Simulation summary

Crystal	Space group	Functional	Result
potassium heptafluoroprotactinate(V)	No. 15	r2SCAN+rVV10	density 4.95 g/cm3; cohesive energy E_c 5.29 eV atom⁻¹
SiBrF3	R3m	HSE06 hybrid DFT	average volume per atom 32 Å3/atom